Computed values

According to r2SCAN with HSE06 band edges, a Cr interstitial defect in bixbyite In$_2$O$_3$ (space group #206) (remark: further charges may be stable) has a (+4/+3) CTL above the VBM of 0.32 eV and a (+4/+3) CTL below the CBM of 2.28 eV.
According to G0W0@r2SCAN, plus r2SCAN's shift by spin-orbit coupling, AgIO3 (space group Pca21) (on the r2SCAN+rVV10 structure) has a calculated minimum vertical gap between the valence and conduction bands of 4.40 eV. Measurements on it find a band gap of 3.4 eV (approximate value).
According to r2SCAN+rVV10, P41212 SiO2(100) on F-43m CdSe(110) has a closest atomic contact across the interface of 2.28 Å and an interfacial dipole of 1.26 eV.
According to r2SCAN with spin–orbit coupling, NbWMn4 (space group F-43m) has a μ$_{orb}$ of Mn (spins ∥ b) of 0.018 μ_B and an orbital moment per Mn atom (M ∥ c) of 0.008 μ_B.
According to r2SCAN, AuNi$_2$Se$_4$ (space group #2) has an EFG tensor eigenvalue V$_{zz}$ for Au of 28.0 ×10²¹ V/m² and an electric field gradient asymmetry η at the gold nucleus of 0.32.
According to r2SCAN+rVV10, C$_{12}$H$_{16}$AuS$_8$ (space group #1) has an EFG tensor eigenvalue V$_{zz}$ for Au of 18.6 ×10²¹ V/m², an electric field gradient asymmetry η at the gold nucleus of 0.52, an Au NQCC (absolute value) of 246 MHz and a highest ν$_{NQR}$(Au) of 128 MHz.
According to r2SCAN, MgPt$_2$Sn$_2$ (space group #12) has an EFG tensor eigenvalue V$_{zz}$ for Pt of -22.5 ×10²¹ V/m² and an electric field gradient asymmetry η at the platinum nucleus of 0.23.
According to r2SCAN+rVV10 with HSE06 band edges, BaSiF$_6$(11$\bar{2}$0) on top of PbF$_2$(111) (remark: this method missed its lab check) has an electron barrier from PbF$_2$ into BaSiF$_6$ of 2.37 eV.